Simulation summary

[HSE06 hybrid DFT] tetragonal Cs2SrYbSb2 in No. 115: theoretical band gap = 1.90 eV